First-principles data

amorphous indium gallium zinc oxide with an atomic ratio of In:Ga:Zn = 4:2:3, O atom (bonded to 3 In; 3.45 Å from the defect) at an O vacancy (charge 0; the missing O was bonded to 2 In, 1 Ga and 1 Zn; nearest metals In at 1.7 Å, Zn at 1.9 Å, In at 2.5 Å, Ga at 2.6 Å and Zn at 3.5 Å) / r2SCAN (remark: not checked against measurements; a learned potential made the glass; it may ionize in a larger cell; with the core hole its sign may differ) / initial-state O 1s binding-energy shift (relative to its element's mean in the defect-free film): -0.66 eV / initial-state O 1s binding-energy shift (relative to the same atom without the defect): -0.29 eV
gas-phase ion-pair formation e⁻ + ScH(OMe)2 → ScH(OMe)⁺ + OCH3⁻ + e⁻ / ωB97M-V//ωB97X-D3(BJ) (remark: not checked against measurements) / thermochemical threshold energy at 0 K: 9.60 eV
one Cr atom on free-standing monolayer 1T-PtS2 with two S vacancies, one in each face and as close as they can be / rev-vdW-DF2 on r2SCAN+rVV10 geometries (remark: not checked against measurements; may not be converged; the empty opening is metastable; the highest hop lies on one face, not in the crossing; leaving the opening costs more; a lower state that displaces an atom of the sheet isn't counted) / barrier to pass through the sheet from its deepest site: 0.89 eV
the reaction CH2NHC* → CHNHC* + H* on Ir(111) / harmonic transition-state theory on RPBE//rev-vdW-DF2 / log10 of the forward rate constant in s⁻¹ (200 °C): 6.9 / log10 of the forward rate constant in s⁻¹ (300 °C): 8.1 / log10 of the forward rate constant in s⁻¹ (400 °C): 8.9 / log10 of the backward rate constant in s⁻¹ (300 °C, per site at unit coverages): 6.8
Ni(PF3) on Al/Ni-terminated NiAl(110) / r2SCAN+rVV10//rev-vdW-DF2 (remark: the same calculation in rev-vdW-DF2 missed its lab check) / formation energy (against Ni(s), HF(g), PH3(g) and H2(g)): -1.91 eV
metal-insulator-metal stack (amorphous HfO2, TiN(001) electrodes, O excess of 5.2 atoms/nm²), added O atom (bonded to 2 Ti at 1.87 to 1.90 Å and 1 Hf at 2.09 Å; 1.5 Å into the amorphous HfO2 from the electrode's outer plane) at interstitial O (1.5 Å into the amorphous HfO2 from the electrode's outer plane) in a stack / r2SCAN ΔSCF (remark: atoms' shifts narrowly missed their lab check; one small model of the interface; the stack has a lower, rebuilt form; includes a wider rearrangement of the stack; atoms move off their sites; the oxide's binding energies are probably too high) / core-level O 1s binding energy (from the Fermi level, calibrated to one measured line): 529.69 eV
the gas-phase dissociative electron attachment e⁻ + TaCl5(CO) → TaCl5⁻ + CO / r2SCAN-D4//ωB97X-D3(BJ) (remark: not checked against measurements) / thermochemical threshold energy at 0 K: -1.89 eV
the gas-phase dissociative electron attachment e⁻ + CI2 → CI + I⁻ / CCSD(T)//ωB97X-D3(BJ) (remark: not checked against measurements) / thermochemical threshold energy at 0 K: -0.90 eV